V2Al in P42/mnm, biaxially strained by -2.4% in the (001) plane by DFT-PBE => electronic density of states near the Fermi level (within about 0.4 eV) 0.963 states/eV per atom, strain energy 15.66 meV per atom, avg. in-plane stress (+ = tension) -7.660 GPa
4H-zinc sulphide in P63mc by DFT-PBE => calculated energy gap 2.04 eV; vs measured: band gap 3.85 eV (4H)
Ti3GeO8 in Cmmm by DFT-PBEsol => ρ_calc 4.707 g/cc, ⟨dNN⟩ 1.919 Å, unit cell dimension a 6.431 Å, cell length b 6.441 Å, c-axis lattice parameter 5.863 Å, mean distance between the titanium site and the 6 closest atoms 1.952 Å
SnSi3 in P-4m2, biaxially strained by +2% in the (110) plane by DFT-r2SCAN => strain energy 8.002 meV per atom, avg. in-plane stress (+ = tension) 2.684 GPa